Computed values

## ZrMoS4 (P-6m2), Br substituting for S (next to 3 Mo), 1 in 16
r2SCAN+D3(BJ) results
remark: doubtful
average DOS within approximately ±0.4 eV of the Fermi level: 0.237 states/eV per atom